Computed values

[DFT (PBE)] tetragonal ZnPdMn₂ (P4/mmm), (001)-plane biaxial strain: +1.2% (remark: not the ground state): lattice constant a = 3.159 Å, lattice constant c = 5.922 Å, density = 7.914 g/cm³, mean distance to the nearest neighbour = 2.672 Å, shortest distance from Pd to its first shell of neighbours = 2.695 Å, longest distance from Pd to its first shell of neighbours = 3.159 Å
[DFT-LDA] tetragonal Hf₂ZrBa₃O₉ (P4/mmm), uniaxial [001] strain of -1.5%: lattice constant a = 4.140 Å, lattice constant c = 12.20 Å, density = 7.974 g/cm³, mean distance to the nearest neighbour = 2.219 Å, shortest distance from O to its first shell of neighbours = 2.024 Å, longest distance from O to its first shell of neighbours = 2.070 Å
[r2SCAN meta-GGA] SnO2 (P3221): lattice constant a = 5.256 Å, lattice constant c = 6.245 Å, density = 5.025 g/cm³, mean distance to the nearest neighbour = 1.950 Å, shortest distance from Sn to another atom = 1.950 Å; vs experiment: SnO2 (phase not stated): density = 6950 kg/m³, or 6.95 g/cm³ (tetragonal)
[DFT (PBEsol)] trigonal Zn₄S₃Se (P3m1), uniaxial [112̄0] strain of +1%: lattice constant a = 3.832 Å, lattice constant c = 12.54 Å, density = 4.513 g/cm³, mean distance to the nearest neighbour = 2.333 Å, shortest distance from Zn to its first shell of neighbours = 2.312 Å, longest distance from Zn to its first shell of neighbours = 2.444 Å
[PBE+D3(BJ)] trigonal TiAsCl (P3m1), (0001)-plane biaxial strain: +2%: lattice constant a = 3.526 Å, lattice constant c = 5.844 Å, density = 4.176 g/cm³, mean distance to the nearest neighbour = 2.514 Å, shortest distance from Cl to its first shell of neighbours = 2.574 Å, longest distance from Cl to its first shell of neighbours = 2.574 Å
[r2SCAN meta-GGA] orthorhombic Al₃IrRu₄NbTi (Amm2): lattice constant a = 3.074 Å, lattice constant b = 4.317 Å, lattice constant c = 21.34 Å, density = 9.598 g/cm³, mean distance to the nearest neighbour = 2.566 Å, shortest distance from Ti to its first shell of neighbours = 2.504 Å
[DFT (PBEsol)] cubic PbCsBr₃ (Pm3̄m), uniaxial [111] strain of -0.8%: lattice constant a = 5.876 Å, density = 4.746 g/cm³, mean distance to the nearest neighbour = 3.178 Å, shortest distance from Pb to its first shell of neighbours = 2.938 Å, longest distance from Pb to its first shell of neighbours = 2.938 Å, mean transverse strain = 0.332 %; vs experiment: unstrained PbCsBr3 (cubic perovskite, Pm-3m): a = 5.874 Å; unstrained PbCsBr3 (orthorhombic, Pnma): density = 4.86 g/cm³
[DFT (PBEsol)] monoclinic AlB₃N₃P (Cm): lattice constant a = 12.22 Å, lattice constant b = 2.788 Å, lattice constant c = 4.884 Å, density = 2.784 g/cm³, mean distance to the nearest neighbour = 1.574 Å, β of the conventional cell = 108.2 °
[DFT (PBEsol)] rhombohedral Li₂Na₃F₅ (R3̄m): lattice constant a = 3.094 Å, lattice constant c = 38.37 Å, density = 2.786 g/cm³, mean distance to the nearest neighbour = 2.168 Å
[DFT (PBEsol)] orthorhombic HgZnAu₂Ca₃Sr₃ (Amm2), (001)-plane biaxial strain: -1.2%: lattice constant a = 4.293 Å, lattice constant b = 11.61 Å, lattice constant c = 11.88 Å, density = 5.847 g/cm³, mean distance to the nearest neighbour = 3.144 Å, shortest distance from Au to its first shell of neighbours = 2.960 Å
[r2SCAN meta-GGA] monoclinic W₂CdZnO₈ (P2), uniaxial [100] strain of +1.6%: lattice constant a = 4.933 Å, lattice constant b = 5.819 Å, lattice constant c = 4.993 Å, density = 7.804 g/cm³, mean distance to the nearest neighbour = 1.894 Å, shortest distance from W to its first shell of neighbours = 1.793 Å
[DFT (PBE)] orthorhombic WSnO₅ (Pmn2₁), (001)-plane biaxial strain: -2%: lattice constant a = 3.740 Å, lattice constant b = 3.815 Å, lattice constant c = 13.98 Å, density = 6.366 g/cm³, mean distance to the nearest neighbour = 1.891 Å, shortest distance from O to its first shell of neighbours = 1.783 Å
[DFT (PBEsol)] orthorhombic CdCO (I2₁2₁2₁), (001)-plane biaxial strain: +1%: lattice constant a = 3.763 Å, lattice constant b = 6.498 Å, lattice constant c = 8.571 Å, density = 4.451 g/cm³, mean distance to the nearest neighbour = 1.678 Å, shortest distance from C to its first shell of neighbours = 1.430 Å
[DFT (PBEsol)] ferroelectric TaLiO₃: lattice constant a = 5.144 Å, lattice constant c = 13.78 Å, density = 7.442 g/cm³, mean distance to the nearest neighbour = 1.945 Å; vs experiment: a = 5.15, c = 13.77 Å (hexagonal, single crystal), density = 7.46 g/cm³ (trigonal (3m), single crystal)
[DFT (PBE)] tetragonal Al₄In (I4/mmm): lattice constant a = 2.969 Å, lattice constant c = 21.22 Å, density = 3.957 g/cm³, mean distance to the nearest neighbour = 2.876 Å
[PBE+U] rhombohedral CrRhCa₃O₆ (R3̄c): lattice constant a = 9.170 Å, lattice constant c = 10.99 Å
[DFT (PBEsol)] trigonal In₄SbAs₃ (P3m1), (0001)-plane biaxial strain: -1.6%: lattice constant a = 4.304 Å, lattice constant c = 14.53 Å, density = 5.742 g/cm³, mean distance to the nearest neighbour = 2.647 Å, shortest distance from Sb to its first shell of neighbours = 2.736 Å, longest distance from Sb to its first shell of neighbours = 2.816 Å
[PBE+U] cubic Eu₄LuMg₂₄ (I4̄3m): lattice constant a = 11.49 Å
[DFT (PBEsol)] cubic TiSnSr₂O₆ (Fm3̄m): lattice constant a = 7.955 Å, density = 5.776 g/cm³, mean distance to the nearest neighbour = 2.127 Å, shortest distance from Ti to its first shell of neighbours = 1.944 Å, longest distance from Ti to its first shell of neighbours = 1.944 Å
[DFT (PBE)] rhombohedral Ga₃In₂As₅ (R3m), (0001)-plane biaxial strain: +2%: lattice constant a = 4.277 Å, lattice constant c = 50.95 Å, density = 5.020 g/cm³, mean distance to the nearest neighbour = 2.548 Å, shortest distance from In to its first shell of neighbours = 2.643 Å, longest distance from In to its first shell of neighbours = 2.678 Å
[DFT (PBE)] cubic In₄As₃P (P4̄3m): lattice constant a = 6.133 Å, density = 5.148 g/cm³, mean distance to the nearest neighbour = 2.633 Å, shortest distance from As to its first shell of neighbours = 2.671 Å, longest distance from As to its first shell of neighbours = 2.671 Å
[DFT (PBEsol)] Cu2FeSSe2 (P3m1), -1% uniaxial strain along [11-20]: lattice constant a = 3.766 Å, lattice constant c = 17.24 Å, density = 5.899 g/cm³, mean distance to the nearest neighbour = 2.285 Å, shortest distance from S to its first shell of neighbours = 2.210 Å, longest distance from S to its first shell of neighbours = 2.498 Å
[DFT (PBE)] monoclinic Li₃NaC₂O₆ (C2/m), 4 GPa: lattice constant a = 8.891 Å, lattice constant b = 4.892 Å, lattice constant c = 5.471 Å, density = 2.326 g/cm³, mean distance to the nearest neighbour = 1.560 Å, shortest distance from O to its first shell of neighbours = 1.290 Å
[DFT (PBE)] cubic VCr₄CuS₈ (F4̄3m) (remark: not the ground state): lattice constant a = 9.962 Å, density = 3.889 g/cm³, mean distance to the nearest neighbour = 2.326 Å, shortest distance from Cr to its first shell of neighbours = 2.373 Å, longest distance from Cr to its first shell of neighbours = 2.442 Å